We ran DFT-HSE06 on CrTiZr2Hf4N4 in Imm2 (remark: doubtful: the cell and its end members may not have kept one structure) and found that its energy relative to the composition-weighted average of Hf2ZrTiN2 and Hf2ZrCrN2 in their Amm2 forms is 2.095 meV/atom.